First-principles data

Task: estimate the r2SCAN with the RPA's correction result for a neutral Li vacancy in LiMgIrGa (F-43m).
Answer: RPA-corrected lithium vacancy formation energy 0.67 eV